According to DD-PBE0 on HSE06 geometries, zirconium-site rhodium in monoclinic ZrO2 in P2_1/c (charge -2, spin 1/2, about C1 symmetry, nucleus: Zr with 7 O at 1.98 to 2.27 Å, 3.26 Å from the atom with the most spin) (remark: hardly checked against measurements for such a metal; this charge is never the stable one; the isotropic part is numerically unsure by about 3 MHz; the isotropic part lacks core polarization) has an isotropic ⁹¹Zr hyperfine coupling a of 1.88 MHz.
According to DD-PBE0 on HSE06 geometries, a complex of oxygen-site nitrogen and zirconium-site yttrium in ordered Hf0.5Zr0.5O2 in Pc (polar orthorhombic phase, Hf and Zr in alternate (001) planes, charge +1, spin 1/2, on the O site with 2 Hf and 1 Zr at a mean 2.11 Å, about C1 symmetry, nucleus: Zr with 7 O at 1.99 to 2.26 Å, 2.99 Å from the atom with the most spin) (remark: the isotropic part is numerically unsure by about 3 MHz; the isotropic part lacks core polarization) has an isotropic ⁹¹Zr hyperfine coupling a of -5.96 MHz.
According to r2SCAN on HSE06 geometries, a complex of zirconium-site lanthanum and zirconium-site lanthanum in zircon-type ZrSiO4 (charge -1, spin 1/2, about Cs symmetry, nucleus: Zr with 8 O at 2.08 to 2.32 Å, 4.53 Å from the atom with the most spin) (remark: the isotropic part is numerically unsure by about 3 MHz; the isotropic part lacks core polarization; in a test radical the isotropic part was over 25% off the all-electron value) has an isotropic ⁹¹Zr hyperfine coupling a of -1.38 MHz.
According to PBEsol on HSE06 geometries, a complex of nitrogen-site carbon and aluminum-site zirconium in AlN (charge -1, spin 1/2, about Cs symmetry, nucleus: Zr with 4 N at 2.09 to 2.78 Å and 1 C at 2.14 Å, part of the defect and with the most spin) (remark: hardly checked against measurements for such a metal; much of the isotropic part may be the PAW potential's error; the isotropic part is numerically unsure by about 3 MHz; the orbital term is left out, and may be large; the isotropic part lacks core polarization) has an isotropic ⁹¹Zr hyperfine coupling a of 30.9 MHz.